{"formula": "Y-Rh-Zn compound YRh4Zn8", "sg": "I4/mmm, #139", "xc": "r2SCAN meta-GGA", "width of the photon-energy range with hyperbolic dispersion [eV]": 0.00, "average interband ε₂ between 800 and 2500 nm": 36}
{"formula": "sodium tellurate dihydrate (Na2H4TeO6)", "sg": "C2/c, #15", "xc": "r²SCAN+rVV10", "n(O 2p) per atom summed over filled states": 5.1, "occupied O 2p band center relative to the valence band maximum [eV]": -2.33}
{"formula": "strontium nickel zinc germanide (Sr2Ni4ZnGe3)", "sg": "P-4m2, #115", "xc": "r2SCAN meta-GGA", "product of resistivity and electron mean free path along the least favourable axis [×10⁻¹⁶ Ω m²]": 23.9}
{"formula": "La-Pt-Ga-Al compound LaPt4Ga2Al", "sg": "R-3m, #166", "xc": "r2SCAN meta-GGA", "product of resistivity and electron mean free path along the least favourable axis [×10⁻¹⁶ Ω m²]": 51.9}
{"formula": "AuSn3P2", "sg": "I4/mmm", "xc": "r2SCAN meta-GGA", "unscreened Drude plasma energy [eV]": 7.04, "smallest principal value of unscreened ħω_p [eV]": 5.91, "lowest plasmon energy ħω_pl [eV]": 15.73, "localized surface plasmon resonance quality factor −ε_1/ε_2 at 633 nm": 0.65, "solar absorptance of an opaque sample [%]": 26, "daylight transmission at 10 nm thickness [%]": 13}
{"formula": "Co2GeAs", "sg": "P2_1/c, #14", "xc": "r2SCAN meta-GGA", "average interband ε₂ between 800 and 2500 nm": 21}
{"formula": "La2Pd5Si", "sg": "I4mm", "xc": "r2SCAN meta-GGA", "mean atoms-in-molecules (AIM) charge on La [e]": 1.63, "mean atoms-in-molecules (AIM) charge on Pd [e]": -0.78, "mean atoms-in-molecules (AIM) charge on Si [e]": 0.65}
{"formula": "Sr3O2I2", "sg": "C2/m, #12", "xc": "r²SCAN with spin–orbit coupling", "energy separation of the spin-split valence bands [meV]": 0.00, "linear spin-splitting coefficient for holes [eV Å]": 0.00, "spin-splitting energy ΔE (CB) [meV]": 0.00, "conduction-band spin-splitting coefficient α [eV Å]": 0.00}